Computed values

monoclinic Y<sub>3</sub>Sc<sub>3</sub>C<sub>2</sub> (C2, no. 5)
functional: SevenNet-l3i5 (machine-learned potential)
cell volume per atom: 22.2 Å³/atom